Simulation summary

compound  symmetry  system  theory  remark  result
Ru<sub>4</sub>CoNi<sub>3</sub>Al<sub>8</sub>  #139  -  DFT (PBEsol)  -  E<sub>f</sub> -0.71 eV per atom
Zr<sub>8</sub>Se<sub>3</sub>S  #44  -  PET-OMAD-S (machine-learned potential)  -  volume 20.8 Å3/atom
Au<sub>2</sub>Al  -  (001)-oriented film, ca. 11 Å thick  DFT-LDA  -  work function φ 4.96 eV
Ni<sub>5</sub>Ge  #67  (110) surface, 6.0 Å thick  r2SCAN meta-GGA  -  work function φ 4.88 eV
Cu<sub>2</sub>Ti<sub>3</sub>O<sub>8</sub>  #12  niobium dopant on a titanium site (NbTi) (site 1 of 2), substitution level 1/6  r2SCAN+D3(BJ)-ATM  not the ground state  calculated widest band gap in the vicinity of the Fermi level 0.573 eV; calculated electronic gap between occupied and empty levels 0.000 eV
Nb  Im-3m  As substituting for Nb, 3.12% As  r2SCAN meta-GGA  -  length of lattice vector a 3.295 angstrom; average distance from the dopant site to its 8 nearest neighbors 2.844 angstrom; atomic volume change ΔΩ/Ω<sub>0</sub> -0.609 %
Co2AgCu  I4/mmm  (100) surface, 3.6 Å film  DFT (PBEsol)  doubtful  spin polarization P close to the Fermi level -62.91 %
MnFe<sub>7</sub>  #65  (010) surface, 7.9 Å thick  SevenNet-l3i5 (machine-learned potential)  -  γ<sub>surf</sub> 1.85 J/m²
Sr2Pt3Zn6  P-62m  -  r2SCAN+SOC  -  calculated band-gap energy 0.00 eV
Hf<sub>5</sub>Nb<sub>3</sub>CN<sub>7</sub>  #6  neutral niobium vacancy defect (VNb) (site 2 of 3), 32-atom host supercell  r2SCAN meta-GGA  -  mean outward displacement of first-shell atoms from the defect site 0.086 angstrom; largest host-atom relaxation distance 0.149 angstrom
AcOBr (actinium oxybromide)  #129  (101) surface, 11.1 Å thick  HSE12s  -  ionisation energy 5.08 eV
Fe<sub>2</sub>B<sub>2</sub>O<sub>5</sub> (iron pyroborate)  #2  neutral oxygen vacancy defect (VO) (site 2 of 5), 36-atom supercell, elemental reference states  DFT (PBEsol)  -  formation energy 5.23 eV
Mg3CuAl3Ge2  P31m  neutral Mg interstitial, 27-atom cell, from the pure elements  DFT (PBEsol)  doubtful: a label or description may not fit the structure that was computed  formation energy 2.48 eV
LaCuHf2N4  Cmcm  S substituting for N (next to 4 Hf), 1 in 16  r2SCAN+SOC  doubtful: it includes the strain energy of another functional's geometry  ΔE<sub>sub</sub> 0.31 eV
Mn<sub>2</sub>FeC<sub>6</sub>N<sub>6</sub>  #162  neutral manganese vacancy defect (VMn), 30-atom supercell, elemental reference states  optB88-vdW  doubtful: it includes the strain energy of another functional's geometry  formation energy 2.69 eV
CdSiN<sub>2</sub>  #33  (010) surface, 13.3 Å thick  r2SCAN meta-GGA  -  calculated band-gap energy 1.81 eV
TaNb<sub>8</sub>  -  (100)-oriented film, approx. thickness 10 Å, V instead of the outermost Nb  r2SCAN meta-GGA  -  DOS within ~0.2 eV of E<sub>F</sub> 1.037 states/eV per atom
Ge<sub>2</sub>SbSe<sub>3</sub>  #2  neutral antimony self-interstitial (Sb<sub>i</sub>), 36-atom supercell, elemental reference states  HSE06 hybrid DFT  doubtful: it includes the strain energy of another functional's geometry  formation energy 1.26 eV
SrSiAs<sub>2</sub>  -  (110)-oriented film, roughly 10 angstroms thick, using the ordered phase's crystallographic axes  HLE16  -  calculated band-gap energy 1.39 eV
Rh<sub>2</sub>Au<sub>3</sub>Zn<sub>4</sub>  #164  (10-10) surface, 3.7 Å thick  r2SCAN meta-GGA  -  work function φ 4.64 eV
RhAg<sub>2</sub>Zn<sub>5</sub>  #139  -  HSE06 hybrid DFT  doubtful: it includes the strain energy of another functional's geometry  E<sub>f</sub> -0.23 eV per atom
Ce<sub>2</sub>GdMn<sub>6</sub>Si<sub>6</sub>  #69  -  optPBE-vdW  -  DOS within ~0.4 eV of E<sub>F</sub> 1.282 states/eV per atom; spin polarization P close to the Fermi level 2.21 %; maximum local spin moment 6.766 μ_B
Ti<sub>8</sub>C<sub>4</sub>N  #166  -  r2SCAN meta-GGA  -  DOS within ~0.4 eV of E<sub>F</sub> 0.440 states/eV per atom
Ag2InSe2S  Cc  (010) surface, 6.2 Å film  DFT-LDA  doubtful  work function φ 5.90 eV